Formula & Space group & Method & Electronic density of states near the Fermi level (within about 0.2 eV) [states/eV per atom] \\
\hline
NbTaHf₂Ge₂ & Immm & LDA & 0.467 \\
PdNbSi & P-62m & vdW-DF3-opt2 & 0.852 \\